Relaxed structures from a DFT study of an O vacancy near the interface of orthorhombic HfO2(100) on amorphous Al2O3

They can include metastable forms and reference structures, such as a clean host or a free molecule. Learned potentials proposed many of the starting structures, and made any amorphous part.

A periodic cell (Al108Hf100O361, charge +1, net moment 1 μB), relaxed in HSE06:
569
Lattice="11.312 11.2991 0 -11.2096 11.2991 0 0 0 24.4026" pbc="T T T"
O 7.137 15.214 0.03
O 1.377 3.396 0.145
O -2.692 6.104 0.148
O -7.642 8.141 0.111
O 3.62 8.134 0.102
O -3.835 8.729 0.141
O -6.768 10.727 0.08
O 4.474 10.724 0.103
O 6.273 12.813 0.096
O -5.009 12.851 0.103
O -2.703 17.519 0.127
O 1.427 14.699 0.161
O -6.483 15.833 0.184
O 4.735 15.759 0.245
O 10.04 10.039 0.323
O 6.825 8.715 0.378
O -1.216 10.05 0.363
O -0.186 6.46 0.52
O -9.435 10.956 0.531
O 1.805 10.952 0.531
O -2.272 13.494 0.463
O 9.039 13.484 0.513
O -0.164 17.775 0.53
Hf 6.412 10.925 0.938
Hf -4.84 11.003 0.915
Hf -2.44 4.239 1.128
Hf 4.101 6.376 1.052
Hf -9.308 12.966 1.119
Hf 1.953 12.953 1.117
Hf -2.409 15.587 1.115
Hf 4.188 17.649 1.056
Hf -0.205 8.328 1.205
Hf -0.124 19.651 1.21
Hf 1.046 5.063 1.399
Hf -5.676 14.299 1.446
Hf 1.106 16.365 1.418
Hf -3.741 7.205 1.499
Hf -7.995 9.689 1.459
Hf 3.243 9.694 1.469
Hf -1.365 11.931 1.538
Hf 9.894 11.922 1.548
Hf 5.588 14.271 1.452
Hf -3.597 18.617 1.594
O -7.438 13.131 1.799
O 3.813 13.093 1.823
O 5.972 6.215 2.02
O -3.111 10.923 1.965
O 8.167 10.865 1.981
O -0.67 4.032 2.074
O 1.541 8.55 2.055
O -0.639 15.332 2.057
O 1.61 19.852 2.065
O -5.358 6.183 2.235
O -1.835 7.912 2.398
O -6.157 10.179 2.447
O -1.753 19.245 2.424
O 0.437 1.157 2.479
O 2.788 5.641 2.483
O 5.085 10.164 2.487
O 0.483 12.456 2.481
O -3.916 14.727 2.505
O 7.351 14.697 2.544
O 2.85 16.931 2.517
O -7.398 7.971 2.723
O 3.857 7.959 2.713
O -5.168 12.53 2.69
O 6.101 12.492 2.704
O 1.629 3.393 2.754
O -2.925 5.65 2.77
O -0.709 10.245 2.829
O 1.668 14.703 2.761
O -2.853 16.966 2.782
O -0.62 21.528 2.81
O 0.397 6.362 3.11
O -4.159 8.522 3.114
O -8.589 10.893 3.12
O 2.659 10.877 3.132
O 0.452 17.661 3.115
O 7.138 8.523 3.232
O 9.429 13.035 3.224
O -1.836 13.07 3.203
O 4.937 15.222 3.206
O -6.33 15.301 3.153
Hf -2.468 9.627 3.689
Hf 8.833 9.663 3.743
Hf -6.86 11.927 3.711
Hf 4.392 11.934 3.714
Hf -0.15 2.883 3.76
Hf -4.686 5.102 3.836
Hf 2.109 7.403 3.766
Hf -0.1 14.188 3.755
Hf -4.63 16.419 3.795
Hf 2.178 18.695 3.777
Hf 3.07 4.071 4.089
Hf -1.411 6.338 4.064
Hf -5.932 8.607 4.084
Hf 5.311 8.633 4.092
Hf -10.425 10.858 4.089
Hf 0.813 10.859 4.095
Hf -3.668 13.13 4.064
Hf 7.58 13.13 4.074
Hf 3.124 15.366 4.101
Hf -1.34 17.636 4.097
O 5.418 6.561 4.619
O 0.953 8.821 4.641
O -3.553 11.072 4.622
O -8.016 13.318 4.61
O 3.22 13.308 4.621
O 1.01 20.119 4.647
O -1.288 4.312 4.66
O -5.819 6.574 4.702
O 7.705 11.071 4.65
O -1.232 15.619 4.665
O 0.168 1.289 5.109
O 2.417 5.811 5.092
O -2.068 8.082 5.067
O -6.57 10.361 5.096
O 4.675 10.37 5.121
O 0.201 12.596 5.109
O -4.297 14.855 5.123
O 2.469 17.112 5.115
O -2.006 19.384 5.095
O 6.966 14.831 5.171
O -5.416 12.599 5.347
O -3.147 17.119 5.349
O 1.316 3.539 5.372
O -3.193 5.81 5.352
O -7.707 8.091 5.358
O 3.554 8.091 5.354
O -0.928 10.337 5.401
O 10.328 10.34 5.386
O 5.834 12.595 5.356
O 1.362 14.838 5.381
O -0.18 6.553 5.806
O -4.663 8.828 5.806
O 6.56 8.818 5.84
O -9.166 11.055 5.826
O 2.075 11.052 5.836
O -2.419 13.332 5.819
O 8.858 13.33 5.826
O -6.885 15.581 5.816
O 4.374 15.581 5.836
O -0.123 17.852 5.822
Hf -2.551 4.073 6.391
Hf 4.213 6.337 6.369
Hf -0.296 8.601 6.375
Hf -4.771 10.861 6.371
Hf 6.48 10.861 6.388
Hf -9.262 13.088 6.38
Hf 1.995 13.084 6.385
Hf -2.504 15.378 6.386
Hf 4.266 17.636 6.39
Hf -0.239 19.903 6.385
Hf 0.96 5.123 6.707
Hf -3.524 7.388 6.701
Hf -8.005 9.654 6.73
Hf 3.25 9.658 6.736
Hf -1.272 11.916 6.708
Hf 9.991 11.918 6.712
Hf -5.741 14.162 6.724
Hf 5.523 14.16 6.737
Hf 1.018 16.415 6.721
Hf -3.473 18.695 6.707
O -5.205 6.23 7.25
O 6.05 6.227 7.226
O -0.723 3.963 7.29
O 1.528 8.545 7.283
O -2.975 10.776 7.299
O 8.288 10.771 7.304
O -7.441 13.004 7.285
O 3.814 13.001 7.296
O -0.682 15.266 7.293
O 1.585 19.844 7.289
O 0.47 1.119 7.709
O 2.737 5.653 7.674
O -1.756 7.925 7.739
O 0.512 12.418 7.713
O -3.972 14.708 7.727
O 7.297 14.7 7.745
O 2.788 16.943 7.698
O -6.213 10.169 7.772
O 5.043 10.169 7.793
O -1.7 19.226 7.751
O 1.616 3.377 8.02
O -2.836 5.645 7.959
O -7.366 7.917 7.972
O 3.894 7.919 7.969
O -0.644 10.161 7.995
O -5.084 12.443 8.007
O 6.176 12.439 8.012
O 1.659 14.674 8.029
O -2.792 16.949 7.959
O -0.586 21.46 7.988
O 0.398 6.256 8.441
O -4.097 8.475 8.449
O 7.166 8.47 8.461
O -8.561 10.757 8.488
O 2.696 10.757 8.495
O 9.433 13.047 8.474
O -1.836 13.052 8.472
O -6.315 15.262 8.469
O 4.948 15.258 8.482
O 0.447 17.554 8.451
Hf -0.186 2.849 9.018
Hf -4.651 5.128 8.989
Hf 2.125 7.353 8.976
Hf -2.431 9.669 9.049
Hf -6.83 11.868 9.023
Hf 4.427 11.871 9.032
Hf -0.142 14.146 9.021
Hf -4.605 16.43 8.983
Hf 2.176 18.649 8.983
Hf 8.832 9.67 9.052
Hf 3.098 3.987 9.348
Hf -1.407 6.357 9.334
Hf -10.425 10.765 9.282
Hf 0.83 10.764 9.285
Hf -1.359 17.656 9.339
Hf -5.884 8.533 9.386
Hf 5.372 8.54 9.389
Hf -3.633 13.127 9.405
Hf 7.631 13.13 9.407
Hf 3.146 15.286 9.355
O -5.907 6.495 9.815
O 5.356 6.497 9.81
O 0.941 8.758 9.903
O -8.021 13.249 9.915
O 3.236 13.249 9.927
O 0.991 20.058 9.904
O -1.227 4.333 9.981
O -3.571 11.107 9.957
O 7.69 11.105 9.962
O -1.182 15.631 9.985
O 2.448 5.718 10.212
O 2.495 17.015 10.223
O 0.201 1.194 10.273
O 0.244 12.492 10.277
O -4.226 14.872 10.328
O 7.044 14.872 10.328
O -1.994 8.086 10.389
O -1.946 19.386 10.396
O -3.227 5.854 10.513
O -6.533 10.299 10.478
O 4.725 10.303 10.492
O -3.18 17.152 10.516
O -7.747 8.028 10.629
O 3.517 8.031 10.632
O -0.985 10.383 10.597
O 10.275 10.386 10.592
O 1.308 3.464 10.69
O -5.492 12.628 10.687
O 5.77 12.631 10.69
O 1.352 14.763 10.697
O -4.526 8.85 11
O 6.73 8.85 11.007
O -0.188 6.583 11.168
O -9.164 10.882 11.171
O 2.092 10.88 11.18
O -2.369 13.313 11.155
O 8.899 13.314 11.15
O -6.87 15.523 11.205
O 4.387 15.52 11.214
O -0.142 17.88 11.175
Hf -9.341 12.857 11.492
Hf 1.912 12.855 11.498
Hf -2.672 4.135 11.625
Hf 4.085 6.257 11.599
Hf -0.244 8.707 11.621
Hf -2.619 15.434 11.627
Hf 4.133 17.554 11.601
Hf -0.196 20.007 11.619
Hf -4.771 10.812 11.68
Hf 6.489 10.812 11.682
Hf 0.794 5.027 11.878
Hf -3.42 7.379 11.934
Hf 0.841 16.322 11.888
Hf -3.371 18.679 11.939
Hf -7.886 9.506 12.082
Hf 3.378 9.507 12.095
Hf -1.246 11.9 12.147
Hf 10.019 11.904 12.147
Hf -5.888 14.03 12.189
Hf 5.355 14.02 12.201
O -5.38 6.783 12.325
O 5.882 6.779 12.333
O -0.859 4.089 12.634
O -0.814 15.379 12.642
O 2.361 5.889 12.708
O -2.868 10.62 12.661
O 8.392 10.633 12.675
O -7.807 13.265 12.72
O 3.438 13.252 12.738
O 2.411 17.184 12.713
O 1.493 8.495 12.762
O 1.541 19.792 12.757
O 0.394 1.624 12.899
O 0.438 12.918 12.905
O -4.122 14.685 12.95
O 7.132 14.67 12.937
O -2.965 5.675 13.066
O -1.619 8.045 13.088
O -6.075 9.778 13.149
O -0.205 10.299 13.084
O -2.903 16.978 13.074
O -1.569 19.356 13.093
O -0.15 21.602 13.077
O 5.193 9.772 13.166
O -5.101 12.226 13.186
O 6.137 12.217 13.188
O -7.462 7.681 13.39
O 3.803 7.679 13.395
O -3.899 8.203 13.815
O 7.362 8.213 13.816
O -1.872 1.938 13.891
Al -0.339 2.953 13.922
O 1.362 3.85 13.882
Al -5.658 7.75 13.864
Al 5.606 7.756 13.873
O -8.411 10.402 13.867
O 2.856 10.398 13.882
O -1.828 13.231 13.903
Al -0.293 14.242 13.933
O 1.404 15.146 13.886
Al 2.105 7.129 14.016
Al -2.618 9.466 14.04
Al 2.15 18.427 14.014
Al 2.887 2.884 14.149
Al 8.637 9.473 14.05
O -6.796 15.071 14.109
O 4.447 15.056 14.119
Al 1.186 9.874 14.167
Al 2.92 14.166 14.169
Al 1.235 21.172 14.159
Al 7.931 13.999 14.337
O 0.319 6.335 14.428
Al -3.328 14.008 14.351
O 0.361 17.629 14.423
Al -3.611 5.714 14.705
Al -1.121 7.316 14.697
Al -3.546 17.001 14.713
Al -1.064 18.628 14.691
O -5.362 6.048 14.775
O 5.919 6.052 14.788
Al -4.84 11.644 14.816
Al 6.411 11.624 14.813
Al -7.067 9.91 14.967
Al 4.19 9.906 14.993
Al 4.473 5.133 15.188
O -3.509 10.52 15.216
O 7.75 10.516 15.239
Al 4.504 16.429 15.18
O 2.759 5.779 15.342
O 1.579 8.384 15.264
O 2.793 17.084 15.339
O 1.613 19.685 15.257
O -3.216 4.117 15.387
Al 0.968 4.933 15.377
O -1.267 9.007 15.36
O -3.145 15.413 15.42
Al 1.009 16.23 15.38
O -1.217 20.319 15.367
O -6.026 8.485 15.453
O 5.238 8.48 15.471
O -4.275 13.131 15.502
O 7.003 13.102 15.483
O -8.848 13.393 15.523
O 2.365 13.397 15.547
O -0.5 3.848 15.56
O -10.494 10.94 15.6
O 0.771 10.932 15.61
O -0.448 15.131 15.579
O -2.365 6.554 15.703
O -2.311 17.871 15.698
O -6.22 11.275 15.775
O 5.046 11.269 15.802
O -8.052 9.907 16.488
O 3.213 9.904 16.515
Al -9.532 12.186 16.467
Al 1.696 12.188 16.507
Al -1.937 3.986 16.619
Al -0.295 9.918 16.551
Al -0.245 21.231 16.551
Al -1.868 15.245 16.665
O 4.446 4.861 16.946
Al 2.194 8.599 16.925
Al -3.088 10.256 16.905
Al 8.17 10.268 16.933
O 4.469 16.154 16.934
Al 2.239 19.906 16.913
Al -5.175 8.099 16.953
Al 6.093 8.101 16.974
O -2.227 2.325 17.237
O 1.156 5.208 17.198
Al -3.931 13.289 17.199
Al 7.337 13.274 17.176
O 1.19 16.523 17.203
O -3.442 8.584 17.277
O 7.831 8.589 17.288
O -2.183 13.602 17.311
Al 2.912 5.636 17.448
O -4.646 6.423 17.401
O -1.497 10.841 17.399
O 9.773 10.871 17.422
Al 2.95 16.94 17.447
O -4.568 17.726 17.422
Al -6.93 10.94 17.457
Al 4.324 10.937 17.488
Al -2.745 6.848 17.628
Al -2.674 18.149 17.573
O 0.49 1.406 17.696
O -3.969 11.576 17.705
O 3.122 18.66 17.741
O 3.078 7.354 17.754
O 0.704 9.13 17.784
O 7.311 11.586 17.761
O -8.407 11.945 17.828
O 2.852 11.958 17.849
O 0.503 12.65 17.752
O 0.748 20.433 17.779
O -5.942 9.365 17.883
O 5.325 9.352 17.913
O 6.456 14.488 17.923
Al 5.959 16.131 17.893
Al -5.296 16.157 17.942
O -2.328 5.053 17.966
O -4.796 14.498 18.01
O -2.259 16.368 17.977
Al -1.169 1.224 18.135
O -0.987 7.12 18.233
O -0.957 18.444 18.248
Al -1.163 12.443 18.253
Al 0.207 5.825 18.57
Al 0.243 17.145 18.574
O -6.179 11.518 19.011
O 5.077 11.471 19.062
Al -9.564 12.399 19.124
Al 1.694 12.409 19.159
O 3.089 5.327 19.271
Al 0.025 8.303 19.273
O 3.137 16.644 19.275
Al 0.063 19.619 19.281
Al -4.317 11.37 19.42
O 1.195 6.975 19.47
Al 6.938 11.362 19.483
O 1.242 18.294 19.465
Al -6.277 9.219 19.575
Al 4.982 9.219 19.609
O -1.128 2.076 19.73
O 1.652 2.842 19.713
O -3.331 6.785 19.708
Al 3.032 7.231 19.734
O 1.717 14.165 19.723
O -5.403 16.24 19.716
O 5.866 16.228 19.657
Al 3.087 18.537 19.717
O -0.474 4.711 19.752
O -8.057 9.189 19.805
O 3.196 9.186 19.822
O -1.032 13.438 19.77
O -0.422 16.063 19.788
O -3.333 18.079 19.832
Al -2.278 5.122 19.933
O -6.306 7.475 19.851
O 4.945 7.469 19.896
O -10.725 11.149 19.898
O -2.399 11.487 19.902
O 0.541 11.157 19.958
Al -2.233 16.45 19.969
O -1.489 8.866 20.118
O 8.758 11.446 20.066
Al 3.038 3.863 20.205
Al 3.101 15.182 20.217
O -1.458 20.173 20.153
O -3.183 3.673 20.301
Al -5.003 6.446 20.328
O -4.818 9.948 20.327
O -4.392 12.878 20.314
O -6.784 14.1 20.254
O 4.478 14.112 20.289
Al -4.953 14.612 20.349
O -3.127 14.992 20.299
Al 0.058 3.177 20.377
Al 6.216 6.442 20.448
O 6.463 9.908 20.376
Al -6.794 12.356 20.415
O 6.802 12.903 20.352
Al 0.138 14.532 20.405
Al 6.287 14.66 20.428
O -8.478 11.867 20.493
O 2.798 11.875 20.518
Al 4.491 12.364 20.451
Al -1.021 10.538 20.637
Al 10.236 10.57 20.597
Al 8.597 13.247 20.625
Al -2.62 13.277 20.603
Al -9.213 10.222 20.707
Al 2.039 10.225 20.723
O 0.794 8.928 20.949
O 0.854 20.241 20.936
Al -2.41 7.667 21.121
Al -2.379 18.967 21.184
O -1.996 5.972 21.55
O -1.954 17.273 21.609
O 2.967 7.16 21.776
O 3.04 18.477 21.793
O 2.514 4.268 21.908
O -6.226 11.587 21.93
O 2.588 15.592 21.921
O 5.054 11.571 21.97
O 0.194 2.743 22.088
O -4.896 6.237 22.065
O -3.554 8.678 22.05
Al 6.308 10.205 22.117
Al -4.95 10.253 22.071
O 0.281 14.098 22.116
O 6.199 6.205 22.248
O 7.669 8.586 22.224
O -5.007 14.653 22.205
O 6.219 14.799 22.253
O 0.447 6.318 22.428
Al 0.269 8.077 22.382
O -8.51 10.083 22.398
O 2.73 10.089 22.413
O -1.007 10.542 22.388
O 10.325 10.615 22.352
O -2.454 13.339 22.366
O 8.735 13.343 22.399
O 0.515 17.626 22.441
Al 0.379 19.38 22.372
O -5.996 8.872 22.525
O 5.203 8.851 22.497
Al 2.108 5.869 22.618
Al 2.179 17.184 22.637
Al -7.694 8.538 22.792
Al 3.509 8.527 22.778
O -1.339 19.334 22.837
Al 1.769 2.963 22.88
O -1.438 7.967 22.889
Al 1.86 14.287 22.902
Al -4.721 7.756 23.102
Al -7.57 11.445 23.088
Al 3.685 11.439 23.104
Al 8.973 9.675 23.221
Al -1.257 5.99 23.273
Al 6.39 7.747 23.255
O -3.841 10.864 23.341
Al 7.262 13.76 23.343
Al -5.244 16.041 23.278
Al -1.195 17.319 23.29
Al -1.125 2.469 23.409
Al -2.442 9.566 23.374
O 7.477 10.76 23.38
O -8.482 12.903 23.385
O 2.791 12.909 23.404
Al -3.89 13.688 23.377
Al -1.042 13.798 23.404
Al 6.071 16.253 23.388
O -1.266 4.221 23.766
O 0.819 8.902 23.806
Al 0.266 10.651 23.785
O -1.237 15.556 23.78
O 0.889 20.211 23.81
Al 0.377 21.968 23.792
O -0.13 1.104 24.214
O -0.094 12.412 24.211
O 2.415 5.808 24.341
O -5.364 6.655 24.321
O -4.105 15.216 24.377
O 2.46 17.12 24.365
